[rev-vdW-DF2] surface reaction SiBr₃CH₃* → SiBr₃* + CH₃* on the Si termination of TiSi(210) indexed with b < c < a (remark: not checked against measurements): reaction energy (each species adsorbed separately) = -0.83 eV